DFT results

## AgPt in P-6m2
GGA-PBE results
a-axis length: 2.810 Å
c-axis lattice parameter: 4.814 Å

## C in Fd-3m, substitutional Si atom (SiC), 1-in-54 replacement
DFT-LDA results
a-axis length: 3.574 Å
mean dopant-site bond length (CN = 4): 1.719 Å
relative change in volume per atom: 3.015 %

## rock-salt SbY in Fm-3m, substitutional La on the Y site (LaY), 1-in-16 replacement
GGA-PBEsol results
a-axis length: 6.142 Å
mean dopant-site bond length (CN = 6): 3.129 Å
relative change in volume per atom: 1.101 %

## ZrMo2S6 in Cm
PBE+D3(BJ) results
a-axis length: 5.709 Å
cell parameter along the b axis: 9.887 Å
c-axis lattice parameter: 6.126 Å
crystal density: 4.804 g/cm³
⟨d_NN⟩: 2.421 Å
conventional-cell β: 108.1 deg